First-principles data

Compound & Space group & Method & Calculated energy band gap [eV] \\
\hline
HfZr5N5 & No. 12 & r2SCAN & 0.00 \\